Compound & Space group & System & Functional & Result \\
\hline
intermetallic Y₆CuZn₅ & Cmmm, no. 65 & - & r²SCAN & interband contribution to ε2 at 3 eV 12; interband contribution to ε2 at 5 eV 4.9 \\
intermetallic Zr₃NiIr₂Ga₃ & P-62m, no. 189 & Mössbauer hyperfine parameters of 193Ir & r²SCAN & Ir Mössbauer isomer shift with respect to iridium metal 1.38 mm/s \\
sodium beryllium indium fluoride NaBe₂In₃F₈ & P-3m1, no. 164 & - & r²SCAN & electron density-of-states effective mass 1.2 m₀; conduction-band effective DOS at room temperature 3.3e+19 per cm³; energy separation between the two lowest conduction bands 0.96 eV; hole effective mass mp* 3.3 m₀; hole density-of-states effective mass 11 m₀; VB effective density of states at room temperature 8.9e+20 per cm³ \\
intermetallic Ca₂AgAu₃Ga₄ & P-4m2, no. 115 & - & r²SCAN & average Bader volume of Ca 14.6 Å^3; average Bader volume of Ag 21.6 Å^3; average Bader volume of Au 27.7 Å^3; average Bader volume of Ga 17.1 Å^3 \\
platinum telluride Pt₂Te & C2/m, no. 12 & - & r²SCAN & CIELAB lightness 82; CIE a* 0.00; b* (CIELAB color) 3; C* value in CIELAB color space 3 \\
Rb(H₂Se)(SeH) & Cmc2₁, no. 36 & - & r2SCAN+rVV10 & cell volume per atom 22.1 Å^3/atom \\
yttrium manganese indium sulfide Y₃MnInS₇ & P6₃, no. 173 & - & r²SCAN & Vzz(In) -4.26 ×10²¹ V/m²; asymmetry parameter of the electric field gradient at In 0.00; size of the In NMR quadrupolar coupling CQ 79.5 MHz; maximum indium nuclear quadrupole resonance (NQR) frequency 13.3 MHz \\
yttrium platinum silicide YPtSi & I4₁md, no. 109 & - & r²SCAN & Y 4d PDOS at EF (states/eV/Y atom) 0.64; Pt 5d PDOS at EF (states/eV/Pt atom) 0.25; Si 3p PDOS at EF (states/eV/Si atom) 0.47 \\
Bi₂TeO₆ & P2₁/c, no. 14 & - & r2SCAN shifted to the HSE06 gap & static refractive index n(0) 2.03; high-frequency dielectric constant 4.13; index of refraction at 589 nm 2.08; double refraction at long wavelengths 0.058; birefringence value (Δn) at λ = 589 nm 0.064; Abbe number (νd) 28 \\
ordered Cs₀.₅Rb₀.₅AtO₃ & Pm, no. 6 & - & r2SCAN shifted to the HSE06 gap & n (E ∥ c, λ = 589 nm) 2.18; index of refraction along a at a wavelength of 589 nm 2.29; refractive index for 589 nm light polarised parallel to the b-axis 2.33 \\
palladium indium selenide Pd₂InSe₃ & P-3m1, no. 164 & - & r²SCAN & barycentre of the filled part of the Se 4p band referenced to the Fermi energy -3.76 eV \\
CuSeO₃ & P-1, no. 2 & - & r2SCAN shifted to the HSE06 gap & static refractive index n(0) 1.97; high-frequency dielectric constant 3.87; index of refraction at 589 nm 2.04; double refraction at long wavelengths 0.197; birefringence value (Δn) at λ = 589 nm 0.242; Abbe number (νd) 16 \\
ordered Ba₀.₅Ca₀.₅Zr₄P₆O₂₄ & P-1, no. 2 & - & r²SCAN & hull distance 2 meV per atom; atomisation energy per atom 6.26 eV per atom; crystal density 3.29 g cm⁻³ \\
rubidium cadmium arsenide RbCdAs & P6₃/mmc, no. 194 & - & r2SCAN+rVV10 & cell volume per atom 31.4 Å^3/atom \\
LaY3B24 & Pmmm & - & r²SCAN & ε′(633 nm) 1.1; imaginary part of the dielectric function at 633 nm 1.2 \\
intermetallic Y₃Mg₃Zn₂Ga & P-62m, no. 189 & - & r²SCAN & bulk resistivity times mean free path along the axis where the product is largest 29.3 ×10⁻¹⁶ Ω m² \\
lithium silver plutonium oxide LiAg₂PuO₄ & P2/m, no. 10 & - & r²SCAN & electron density-of-states effective mass 8.0 m₀; conduction-band effective DOS at room temperature 5.7e+20 per cm³; energy separation to the next conduction band of the same spin 0.35 eV; hole effective mass mp* 3.5 m₀; hole density-of-states effective mass 3.4 m₀; VB effective density of states at room temperature 1.6e+20 per cm³ \\
intermetallic ScTiFe₂ & P4/mmm, no. 123 & - & r²SCAN & Sc 3d PDOS at EF (states/eV/Sc atom) 0.54; Ti 3d PDOS at EF (states/eV/Ti atom) 0.61; Fe 3d PDOS at EF (states/eV/Fe atom) 1.06 \\
intermetallic DyPtIn & P-62m, no. 189 & - & r²SCAN & occupation n_5d per Dy atom 2.1; barycentre of the filled part of the Dy 5d band referenced to the Fermi energy -2.63 eV; occupation n_5d per Pt atom 9.0; barycentre of the filled part of the Pt 5d band referenced to the Fermi energy -3.41 eV; occupation n_5s per In atom 1.1; barycentre of the filled part of the In 5s band referenced to the Fermi energy -5.99 eV \\
Sm2O2Te & I4/mmm & - & r²SCAN & compression modulus 82 GPa \\
Ca3OSe2 & C2/c & - & r²SCAN & hull distance 103 meV per atom; atomisation energy per atom 4.88 eV per atom; crystal density 3.48 g cm⁻³ \\
intermetallic La₁₂Co₆Bi & Im-3, no. 204 & - & r²SCAN & enthalpy of formation -0.14 eV per atom \\
RbVH₂Cl₈ & P-1, no. 2 & - & r2SCAN+rVV10 & hull distance 18 meV per atom; atomisation energy per atom 2.99 eV per atom; crystal density 2.57 g cm⁻³ \\
strontium copper zinc arsenide Sr₂Cu₃ZnAs₄ & P-4m2, no. 115 & - & r²SCAN & occupation n_4p per As atom 4.3; barycentre of the filled part of the As 4p band referenced to the Fermi energy -3.50 eV \\